Formula  Space group  System  Method  Remark  Result
LaTi2Ga2  I4/mmm  -  MS-PBEl  -  magnetic moment per atom 0.5 μ_B/atom
Ca$_2$PdSe  R$\bar{3}$m  -  vdW-DF2  -  formation energy -1.5 eV/atom
InSb  I4/m  on the lattice of InBi  LDA  doubtful  density of states within about 0.2 eV of the Fermi energy 0.504 states/eV per atom
MgZrRhCu  F$\bar{4}$3m  -  r²SCAN  -  ρ$_{calc}$ 7.198 g/cc; mean nearest-neighbour (NN) spacing 2.764 Å; unit-cell parameter a 6.384 Å; average Cu-site bond length (8 nearest neighbors) 2.764 Å
RbTe  Pbam  -  GGA-PBEsol  -  ω$_{max}$(Γ) of the simulation cell 156.0 cm^-1
SrBiAsO$_6$  P312  +2.4% biaxial strain in the (0001) plane, other dimensions held  rMGGAC  -  calculated bandgap 2.3 eV
Na$_3$InI$_5$Cl  P1  -  HSE  doubtful: it includes the strain energy of another functional's geometry  formation energy referenced to the R$\bar{3}$ phases of Na$_3$InCl$_6$ and Na$_3$InI$_6$ 7.574 meV atom⁻¹
Lu$_2$O$_2$Te  P$\bar{3}$m1  +0.5% biaxial strain in the (10-10) plane  PET-OMat-S (machine-learned potential)  -  mean atomic volume 18 Å^3/atom